Zn6TiO8 (space group Fm-3m), uniaxial ε_[111] = +1.5%, ε⊥ = 0 / WC / energy relative to the unstrained cell: 1.705 meV/atom / uniaxial stress, positive in tension: 3.719 GPa
Sr2ZnO2Cl2 (space group I4/mmm) / r2SCAN-L (remark: doubtful: it includes the strain energy of another functional's geometry) / formation energy: -2.5 eV/atom
La2Au3Ga (space group Pmm2) / OFR2 / volume: 23 Å³/atom
cubic BAs (space group F-43m), +1.6% uniaxial deformation along [110] / GFN1-xTB (tight binding) / lowest optical phonon at the zone centre (negative if imaginary): 684.2 cm⁻¹